Simulation summary

| Formula | Space group | Functional | Atomic volume [A^3/atom] |
|---|---|---|---|
| IrCa<sub>6</sub>Ba<sub>2</sub> | Fm-3m | r2SCAN meta-GGA | 43 |
| AlAuS<sub>2</sub> | P6<sub>3</sub>/mmc | r2SCAN meta-GGA | 19 |
| Ga<sub>4</sub>CuRh<sub>3</sub>Sr<sub>2</sub> | P-4m2 | r2SCAN meta-GGA | 19 |
| Fe4Ni5Pd2 | C2/m | r2SCAN meta-GGA | 12 |